- hexagonal Ti6SeO5 [P-62m], -1% equibiaxial strain in (10-10): CHGNet 0.3.0 (machine-learned potential) total energy per atom referenced to zero strain 0.849 meV per atom, direction-averaged in-plane stress σip (positive for tension) -1.582 GPa
- ScGaN2 [P3m1], -4.5% uniaxial strain along [1-100]: LDA total energy per atom referenced to zero strain 14.58 meV per atom, longitudinal stress in uniaxial tension (+) or compression (−) -8.041 GPa